Simulation summary

Crystal  Space group  Method  Electronic density of states near the Fermi level (within about 0.2 eV) [states/eV per atom]  Average Fermi velocity [10⁵ m/s]  G<sub>H</sub> [GPa]  VRH Young's modulus [GPa]  c<sub>11</sub> [GPa]  c<sub>12</sub> [GPa]
WAlN<sub>2</sub>  P3m1  GGA-PBEsol  0.663  2.471  102.0  269.6  384.7  159.2